1. an extra Bi atom in hydrogenated amorphous silicon nitride (SiN:H) with 20% H, charge 0, mean over cells' lowest sites: r2SCAN+rVV10 on r2SCAN geometries (remark: not checked against measurements; the glass is a bond-switching model) dissolution energy relative to bulk Bi 1.77 eV, solution energy referenced to the isolated Bi atom -0.77 eV
2. excess oxygen atom in a-Ti60Ni40, mean of per-cell values, not corrected for tunneling: r2SCAN + harmonic transition-state theory (remark: not checked against measurements; for H in metallic glasses such barriers are mostly above the measured ones; a learned potential made the glass; may be off by several orders of magnitude) log10 of the diffusion coefficient in m²/s at 25 °C -44.4, log10 of the diffusion coefficient in m²/s at 100 °C -36.8, log10 of the diffusion coefficient in m²/s at 400 °C -23.3
3. cyclo-CCCHCH2CHCCHCH adsorbed on Pt(111): RPBE//rev-vdW-DF2 (remark: the same calculation in rev-vdW-DF2 missed its lab check) E_f (vs. CH4(g), H2(g)) 11.55 eV
4. AlN(0001) with 0.75 F per top-layer Al atom, surface Al atom (bonded to 3 N and F; 1.8 Å below the adsorbate-free surface's top heavy atom) beside intact adsorbed H2O, adsorbed at a surface density of 1.00 × 10¹⁴ per cm²: HSE06 ΔSCF on r2SCAN+rVV10 geometries (remark: its lab check passed, but had no case like this; the slab has an unscreened polarization field; the slab's own field lowers the top's lines by roughly 0.55 eV against the substrate's; a bond of the surface opens) Al 2p3/2 CLS relative to the substrate component 1.04 eV
5. amorphous ternary oxide containing indium and gallium in a mole ratio of 3 to 1, O atom (bonded to 3 In and 1 Ga; 3.91 Å from the defect) at an O vacancy holding one H (charge +1; as H on metal; the missing O was bonded to 3 In and 1 Ga; nearest metals Ga at 2.0 Å, In at 2.1 Å, In at 2.2 Å, In at 2.4 Å and In at 3.6 Å): LAK on r2SCAN geometries (remark: such values missed their lab check; a learned potential made the glass) ¹⁷O quadrupole coupling C_Q (eQV_zz/h) 1.86 MHz
6. a bilayer of boron phosphide on WSSe (Se-W-S from the bottom) midway between AbA Bc and AbA Ca stacking, sites lettered from the bottom, anions in capitals, strained to a common lattice: optB86b-vdW (remark: not checked against measurements) electrostatic potential of the top vacuum region relative to the bottom one -572.6 mV
7. hydroxylated hexagonal La2O3(0001) (10.0 OH nm⁻²), reaction O-H* + InMe3 → O-InMe2* + CH4 (first ligand exchange), in-plane supercell area 1.20 nm²: transition-state theory on HSE06-D3(BJ)//r2SCAN+rVV10 (remark: r2SCAN+rVV10 missed its lab check on barriers) log10 of the rate coefficient in s⁻¹ for crossing the barrier out of the adsorbed state at 100 °C 1.9, log10 of the rate coefficient in s⁻¹ for crossing the barrier out of the adsorbed state at 200 °C 4.1, log10 of the rate coefficient in s⁻¹ for crossing the barrier out of the adsorbed state at 300 °C 5.5, log10 of the rate coefficient in s⁻¹ for crossing the barrier out of the adsorbed state at 400 °C 6.5
8. HfZrO4 (Pc), La on Hf's site, net spin 3 μB at charge +2 and 2 μB at charge +1: DD-r2SCAN (remark: the same atoms are lower as another defect; the spin is unsure; the host also self-traps holes; from an extrapolated curve; such barriers missed their lab check, and real ones can be far lower) classical barrier to hole trapping by the defect in charge state +1, from configuration-coordinate curves 0.03 eV, nonradiative hole capture barrier in the Marcus approximation, charge state +1 before capture 0.03 eV
9. β-Si3N4 (P63/m), P on Si's site next to a vacancy of N, on the N site with 3 Si neighbours at a mean 1.74 Å, net spin 1 μB at charge -1 and 0 μB at charge -2: DD-r2SCAN (remark: one charge is never the lowest (negative U); other motions may carry the capture; such barriers missed their lab check, and real ones can be far lower) nonradiative hole capture barrier in the Marcus approximation, charge state -2 before capture 2.01 eV
10. Si-Si oxidation in Si(SiH3)2F-SiH3 (Si cluster model) by aqueous H2O2 + HF, 3 more explicit waters, c(etchant) = 1 mol/L, etchant preassembled, oxidation in multiple steps: PBE0-D3(BJ)/SMD//B3LYP-D4 (remark: this method missed its lab check) Gibbs free energy barrier at 25 °C (largest rise from the reactants or any preceding minimum) 83.0 kJ mol⁻¹, decadic logarithm of the Eyring–Polanyi rate per bond in s⁻¹ at 25 °C with the pre-formed etchant complex at 1 mol dm⁻³ -1.7
11. TiSi2O6 (amorphous), one Xe atom, most stable site in a single supercell, center 3.15 Å from the nearest unperturbed host atom, shortest guest–host distance d(Xe–O) = 3.36 Å: PBE0-D3(BJ) on r2SCAN+rVV10 geometries (remark: not checked against measurements; a learned potential made the glass; bonds of the glass change) solution energy (relative to the free gas, negative if bound) -0.27 eV
12. hexagonal gallium(III) nitride, substitutional Cd on the Ga site adjacent to a missing N atom, ground-state configuration in each charge state: HSE (remark: not checked against measurements) thermodynamic transition level ε(+2/0) relative to the valence band maximum at a hydrostatic volumetric strain of -1.5% 0.523 eV, thermodynamic transition level ε(+2/0) relative to the valence band maximum at a hydrostatic volumetric strain of +1.5% 0.746 eV, Fermi level above E_V at which the stable charge state changes between +2 and 0, with -2% biaxial strain in the (001) plane 0.341 eV, Fermi level above E_V at which the stable charge state changes between +2 and 0, with +2% biaxial strain in the (001) plane 0.802 eV, CTL (+2/0) from the valence band edge at -1% strain, [100] uniaxial loading, most favourable orientation 0.552 eV, CTL (+2/0) from the valence band edge at +1% strain, [100] uniaxial loading, most favourable orientation 0.659 eV
13. a-HfOF2, reaction Hf* + 4 F* + 4 Hacac(g) → Hf vacancy + Hf(acac)4(g) + 4 HF(g) at a top Hf atom (originally bonded to 6 F), 1.39 nm² slab cell: ωB97M-V//r2SCAN+rVV10 (remark: r2SCAN+rVV10 missed its lab check on which materials etch; one site of one small amorphous model) net reaction energy per atom removed 2.62 eV
14. amorphous multicomponent oxide with In, Ga and Zn cations in a mole ratio of 1:3:6, In atom (with a share of the trapped electrons; neighbours O at 2.06, 2.11 and 2.18 Å; nearest metal Ga at 2.63 Å; 1.62 Å from the defect) at an O vacancy (charge 0; the missing O was bonded to 1 In, 1 Ga and 2 Zn; nearest metals In at 1.6 Å, Ga at 1.9 Å, Zn at 2.1 Å, Zn at 2.1 Å and Zn at 3.5 Å): r²SCAN (remark: such values missed their lab check, which had only other elements; a learned potential made the glass) ¹¹⁵In C_Q -274 MHz, asymmetry η_Q of the quadrupole coupling tensor 0.84
15. free-standing TiO2 in the rutile structure (P42/mnm, (110) slab, thickness = 6 cation layers), 2×1 in-plane supercell, bare slab, 1 Mg replacing Ti plus 1 O vacancy in a 38 Å² cell, dopants in the topmost cation layer: one-shot HSE06 on r2SCAN+rVV10 orbitals and geometries (remark: not checked against measurements; the k-mesh can miss a band edge) ionization energy of the surface near the dopants 7.65 eV, IP (far surface) 8.23 eV
16. (001)-oriented monoclinic HfO2 after surface hydroxylation (7.6 × 10¹⁴ OH/cm² in bridging sites), Cl atom (bonded to Cl, and to Hf of the surface; accepting an H bond from O) of intact adsorbed Cl2, adsorbed at a surface density of 0.95 × 10¹⁴ per cm²: HSE06 ΔSCF on r2SCAN+rVV10 geometries (remark: not checked against measurements; less sure, as electrons probably drifted into a level that the hole pulls down) Cl 2p3/2 core-level shift (CLS) from Cl bonded to Cl in the free Cl2 molecule -1.75 eV
17. single strontium atom on free-standing monolayer 1H-MoS2 with O in place of both S atoms of one column, at the energy maximum along the penetration reaction coordinate: r2SCAN+rVV10 distance of the atom from the monolayer mid-plane 0.00 angstrom, electrons lost by Sr according to Bader charge analysis 1.29 e, m_Hirshfeld(Sr) 0.00 Bohr magnetons, total spin moment M_tot 0.0 Bohr magnetons, distance of closest approach between Sr and O atoms 2.20 angstrom, distance of closest approach between Sr and Mo atoms 2.39 angstrom
18. single substitutional Sc impurity in the surface plane of Cu(110): RPBE on rescaled rev-vdW-DF2 geometries (remark: the same calculation in rev-vdW-DF2 missed its lab check on pure metals) substitution energy E_sub (Sc on the Cu site, elemental solid reference states) -0.50 eV, E_segr from a like site at 3.7 Å depth to this site (negative if exothermic) -0.37 eV
19. hydroxylated wurtzite ZnO(0001) (5.6 bridging OH nm⁻²), reaction OH* + N2H4 → NHNH2* + H2O (surface group's replacement), in-plane supercell area 1.08 nm²: ωB97M-V//r2SCAN+rVV10 (remark: not checked against measurements; the polar slab has an unscreened field; the product isn't quite the equation's) ΔE‡ measured from the infinitely separated reactants -1.08 eV, reverse barrier height with respect to the products in their adsorbed state 0.13 eV
20. the gas-phase ligand exchange Ta(CH3)2I3 + Al(CH3)3 → Ta(CH3)3I2 + Al(CH3)2I: ωB97X-D3(BJ) interatomic distance R(Ta-C) of the newly created bond in the first product 2.14 angstrom, Mayer's bond order for the new tantalum-carbon bond in the first-listed product 1.12, Hirshfeld partial charge on the Ta atom of the first product 0.61 e, interatomic distance R(Al-I) of the newly created bond in the second product 2.47 angstrom, Mayer bond order of the new Al-I bond in the second product 1.13, Hirshfeld atomic charge of Al in the second reaction product 0.53 e
21. Ru(0001) with hcp-site O at one-quarter-monolayer coverage in a (2×2) arrangement, band of the antisymmetric C-H stretch of CH3 bonded to Pt (4 modes per cell) at the reacting site after the step Pt(MeCp)Me3 → Pt(MeCp)Me2* + Me*, 1.0 nm² per periodic cell: GGA-PBEsol (remark: not checked against measurements; the product may have lower forms) infrared intensity per cell for polarization perpendicular to the surface 10 km/mol
22. gas-phase oxidative-addition pathway from IrCl3 + H2O to IrH(OH)Cl3: r2SCAN-D4//ωB97X-D3(BJ) (remark: the same calculation in ωB97M-V missed its lab check on activation energies; strong spin-orbit coupling is left out) ΔH‡(298 K) relative to separated reactants on the triplet surface 18.1 kJ mol⁻¹
23. zinc-blende GaP (F-43m), interstitial As, charge -1, no free-carrier scattering, 1e20 defects/cm³: PBEsol (partly with r2SCAN force constants) + T-matrix and Boltzmann transport (remark: the same calculation in r2SCAN missed its lab check on dopants that give free carriers; the defect's scattering is probably a little low; from a small supercell, whose images affect the defect strongly) κ_ph at T = 200 K 28.0 W/mK, κ_ph at T = 400 K 17.1 W/mK, κ_ph at T = 600 K 12.8 W/mK
24. clean Si0.5Ge0.5(001) with the 2×1 reconstruction, band of the umbrella of CH3 bonded to Si (one mode per cell) at the reacting site after the step SiH3CH3(g) → SiH2CH3* + H* (at the two atoms of one dimer (bare Si and bare Si)), 2.5 nm² per periodic cell: r2SCAN+rVV10 (remark: the product may have lower forms) harmonic frequency 1264 1/cm, harmonic freq. (deuterated, H → D) 991 1/cm
25. bare Ir(111), ordered monolayer of the amine C18H39N (R-NH2 → RNH2*, R = octadecyl), 3.93 molecules per nm², 1 per cell: rev-vdW-DF2 (remark: not checked against measurements) work function of the bare surface 5.78 eV
26. amorphous ternary oxide containing gallium and zinc in a mole ratio of 1 to 5, O atom (bonded to 1 Ga and 3 Zn at 1.85 to 2.29 Å), quenched structure 6, no defects: HSE06 on r2SCAN geometries (remark: such values missed their lab check; a learned potential made the glass) ¹⁷O quadrupole coupling C_Q (eQV_zz/h) 3.45 MHz
27. single-layer MoS2 with one upper-sublayer S vacancy per 16 upper-sublayer S atoms, etch step CH3F(g) → CH3 (near the surface, with no covalent bond to it) + F (on 2 Mo) (CH3F breaking its C-F bond), A_cell = 1.40 nm²: r2SCAN+rVV10 fluorine–carbon separation in the transition state for the bond that breaks 1.84 angstrom, TS imaginary frequency (lower bound) 554 1/cm
28. the gas-phase ligand exchange PtH(CH3)(cod) + SiH4 → PtH2(cod) + SiH3CH3, cod: 1,5-cyclooctadiene: ωB97X-D3(BJ) molar entropy of the transition structure for elementary step 2 of 2 on the singlet PES relative to the separated reactants (298 K, 1 bar) -167.9 J/(mol K), ΔZPVE (TS minus isolated reactants, singlet PES, step 2 of 2) 8.9 kJ mol⁻¹
29. fluorinated α-phase Al2O3(0001), 15.3 bridging fluorine atoms per square nanometre, recoil ejection of F from the surface, kick 25° from the outward normal at a random open azimuth to the outermost F, which has 2 F-Al bonds to the surface, 1.37 nm² cell at 0 K: r²SCAN (remark: not checked against measurements) vertical dissociation energy for removing a neutral fluorine atom at fixed geometry 7.85 eV
30. baddeleyite (zirconium oxide), substitutional Sc on the Zr site, charge +1, spin 1, about C1 symmetry, nucleus: O with 1 Sc at 2.16 Å and 2 Zr at 2.19 to 2.26 Å, with the most spin: r2SCAN on HSE06 geometries (remark: a lower, rearranged state exists; in a test radical the isotropic part was over 25% off the all-electron value) isotropic ¹⁷O HFCC -42.9 MHz, axial component of the ¹⁷O hyperfine tensor, (A∥ − A_iso)/2 -55.2 MHz
31. 4H-SiC (P63mc), Ti on Si's site next to interstitial O, 4H polytype, charge -1, spin 1/2, on the quasi-cubic site of Si, about Cs symmetry, nucleus: C with 4 Si at 1.86 to 1.92 Å, 4.7 Å from the atom with the most spin: r2SCAN on HSE06 geometries (remark: this charge is never the stable one; sensitive to the k-mesh; in a test radical the isotropic part was over 25% off the all-electron value) A_iso(¹³C) 25.6 MHz, ¹³C anisotropic hyperfine parameter b (A∥ = a + 2b) 0.98 MHz
32. a 5-layer stack of MoSe2 in AbA CaC BcB CaC AbA stacking, sites lettered from the bottom, anions in capitals: HSE06-D3(BJ) on r2SCAN+rVV10 geometries (remark: not checked against measurements) electrostatic potential of the top vacuum region relative to the bottom one 0.0 mV, out-of-plane polarization P_2D (positive upward) 0.000 pC/m